DFT results

Crystal  Functional  Remark  Gibbs adsorption energy within the harmonic approximation at 200 °C and 10 Pa [eV]  Gibbs adsorption energy within the harmonic approximation at 300 °C and 10 Pa [eV]  Gibbs adsorption energy within the harmonic approximation at 400 °C and 10 Pa [eV]
ZrI4 adsorbed on Si-terminated ZrSi2(021) (axes c < a < b)  rev-vdW-DF2  this method missed its lab check on binding energies; some starts fell apart, so it may be short-lived  -0.90  -0.62  -0.35